When rocksalt MgO with 2 Mg replaced by Cd in a supercell of 16 formula units (one quasi-random cell, stress-free, space group Fmmm, pseudocubic axes a ≤ b ≤ c) is calculated with LDA (remark: the same calculation in r2SCAN+rVV10 missed its lab check), the soft TO mode frequency for E ∥ a is 313 1/cm, the soft-mode frequency along the b axis is 313 1/cm, the soft TO mode frequency for E ∥ c is 302 1/cm, the fractional soft-mode contribution to ε_ion along a is 0.18, the fraction of the b-axis ionic permittivity due to the soft mode is 0.18 and the fractional soft-mode contribution to ε_ion along c is 0.24.
We ran PBEsol on a (001)-oriented BaTiO3/BaZrO3 perovskite superlattice (1 and 1 cation planes in turn, stress-free, space group Amm2, pseudocubic axes a ≤ b) (remark: the same calculation in r2SCAN+rVV10 missed its lab check; the cell is polar, so this may be a frozen ferroelectric's response; its symmetry isn't settled) and found that its soft TO mode frequency for E ∥ a is 120 1/cm, its soft-mode frequency along the b axis is 120 1/cm, its soft TO mode frequency for E ∥ c is 124 1/cm, its fractional soft-mode contribution to ε_ion along a is 0.24, its fraction of the b-axis ionic permittivity due to the soft mode is 0.24 and its fractional soft-mode contribution to ε_ion along c is 0.48.
We ran PBEsol on (Ba, Hf) co-substituted perovskite SrTiO3 (1 Ba on Sr sites and 1 Hf on Ti sites per 8 formula units) (one quasi-random cell, stress-free, space group R3, pseudocubic axes a ≤ b ≤ c) (remark: the same calculation in r2SCAN+rVV10 missed its lab check; the cell is polar, so this may be a frozen ferroelectric's response; omits the quantum motion that keeps real SrTiO3 non-polar) and found that its soft TO mode frequency for E ∥ a is 82 1/cm, its soft-mode frequency along the b axis is 82 1/cm, its soft TO mode frequency for E ∥ c is 82 1/cm, its fractional soft-mode contribution to ε_ion along a is 0.11, its fraction of the b-axis ionic permittivity due to the soft mode is 0.11 and its fractional soft-mode contribution to ε_ion along c is 0.11.
We ran LDA on anatase TiO2 with 1 Gd for Ti and 1 Ta for Ti in 16 formula units (lowest arrangement found, stress-free, space group P1, the ideal anatase cell's axes a ≤ b) (remark: the same calculation in r2SCAN+rVV10 missed its lab check; the cell is polar, so this may be a frozen ferroelectric's response) and found that its soft TO mode frequency for E ∥ a is 39 1/cm, its soft-mode frequency along the b axis is 249 1/cm, its soft TO mode frequency for E ∥ c is 317 1/cm, its fractional soft-mode contribution to ε_ion along a is 0.37, its fraction of the b-axis ionic permittivity due to the soft mode is 0.34 and its fractional soft-mode contribution to ε_ion along c is 0.26.
We ran LDA on yttrium-doped TiO2 anatase with interstitial lithium (1 Y in place of Ti and 1 Li_int in 16 formula units) (most favorable arrangement found, P1 symmetry, no external stress, a ≤ b in the ideal anatase frame) (remark: the same calculation in r2SCAN+rVV10 missed its lab check; the cell is polar, so this may be a frozen ferroelectric's response) and found that its soft TO mode frequency for E ∥ a is 238 1/cm, its soft-mode frequency along the b axis is 58 1/cm, its soft TO mode frequency for E ∥ c is 306 1/cm, its fractional soft-mode contribution to ε_ion along a is 0.51, its fraction of the b-axis ionic permittivity due to the soft mode is 0.10 and its fractional soft-mode contribution to ε_ion along c is 0.18.
When rocksalt SrO with 2 Sr replaced by Be in a supercell of 16 formula units (1 SQS cell, unstressed, sp. gr. P-1, apc ≤ bpc ≤ cpc) is calculated with PBEsol (remark: the same calculation in r2SCAN+rVV10 missed its lab check), the soft TO mode frequency for E ∥ a is 206 1/cm, the soft-mode frequency along the b axis is 176 1/cm, the soft TO mode frequency for E ∥ c is 205 1/cm, the fractional soft-mode contribution to ε_ion along a is 0.25, the fraction of the b-axis ionic permittivity due to the soft mode is 0.17 and the fractional soft-mode contribution to ε_ion along c is 0.25.
When rutile-structured TiO2 with Ti-site co-substitution of 4 Zn and 8 Sb per 12-f.u. supercell (lowest-energy config. found, stress = 0, SG P42/mnm, ideal rutile axes a ≤ b) is calculated with LDA (remark: the same calculation in r2SCAN+rVV10 missed its lab check; undoped rutile TiO2 comes out much too soft), the soft TO mode frequency for E ∥ a is 179 1/cm, the soft-mode frequency along the b axis is 179 1/cm, the soft TO mode frequency for E ∥ c is 453 1/cm, the fractional soft-mode contribution to ε_ion along a is 0.24, the fraction of the b-axis ionic permittivity due to the soft mode is 0.24 and the fractional soft-mode contribution to ε_ion along c is 0.86.
When Ruddlesden-Popper Sr5Ti4O13 with 1 Ti replaced by Zr per 2 formula units (no residual stress, S.G. C2, a ≤ b in the ideal RP frame) is calculated with r2SCAN+rVV10 (remark: this method missed its lab check; functionals disagree on whether it's polar), the soft TO mode frequency for E ∥ a is 30 1/cm, the soft-mode frequency along the b axis is 30 1/cm, the soft TO mode frequency for E ∥ c is 118 1/cm, the fractional soft-mode contribution to ε_ion along a is 0.22, the fraction of the b-axis ionic permittivity due to the soft mode is 0.53 and the fractional soft-mode contribution to ε_ion along c is 0.21.
We ran PBEsol on Zn/Nb-substituted SrHfO3 in the perovskite structure (1 Hf-site Zn and 2 Hf-site Nb per 8 f.u.) (most stable configuration found, fully relaxed, P-1 symmetry, pseudocubic a ≤ b ≤ c) (remark: the same calculation in r2SCAN+rVV10 missed its lab check) and found that its soft TO mode frequency for E ∥ a is 86 1/cm, its soft-mode frequency along the b axis is 129 1/cm, its soft TO mode frequency for E ∥ c is 157 1/cm, its fractional soft-mode contribution to ε_ion along a is 0.10, its fraction of the b-axis ionic permittivity due to the soft mode is 0.11 and its fractional soft-mode contribution to ε_ion along c is 0.19.
When perovskite BaTiO3 with 4 Bi for Ba and 4 Sc for Ti in 8 formula units (one quasi-random cell, stress-free, space group Cc, pseudocubic axes a ≤ b ≤ c) is calculated with LDA (remark: the same calculation in r2SCAN+rVV10 missed its lab check; the cell is polar, so this may be a frozen ferroelectric's response), the soft TO mode frequency for E ∥ a is 51 1/cm, the soft-mode frequency along the b axis is 51 1/cm, the soft TO mode frequency for E ∥ c is 181 1/cm, the fractional soft-mode contribution to ε_ion along a is 0.12, the fraction of the b-axis ionic permittivity due to the soft mode is 0.12 and the fractional soft-mode contribution to ε_ion along c is 0.07.
When lanthanum- and tungsten-doped TiO2 anatase (2 La and 1 W in place of titanium in 8 formula units) (most favorable arrangement found, P1 symmetry, no external stress, a ≤ b in the ideal anatase frame) is calculated with PBEsol (remark: the same calculation in r2SCAN+rVV10 missed its lab check; the anatase cell is probably only metastable; the anatase cell is partly reconstructed), the soft TO mode frequency for E ∥ a is 484 1/cm, the soft-mode frequency along the b axis is 170 1/cm and the soft TO mode frequency for E ∥ c is 122 1/cm.
When (La, N) co-substituted perovskite BaZrO3 (1 La on Ba sites and 1 N on O sites per 8 formula units) (most stable configuration found, fully relaxed, P1 symmetry, pseudocubic a ≤ b ≤ c) is calculated with PBEsol (remark: the same calculation in r2SCAN+rVV10 missed its lab check; functionals disagree on whether it's polar; the cell is polar, so this may be a frozen ferroelectric's response), the soft TO mode frequency for E ∥ a is 38 1/cm, the soft-mode frequency along the b axis is 38 1/cm, the soft TO mode frequency for E ∥ c is 198 1/cm, the fractional soft-mode contribution to ε_ion along a is 0.16, the fraction of the b-axis ionic permittivity due to the soft mode is 0.23 and the fractional soft-mode contribution to ε_ion along c is 0.19.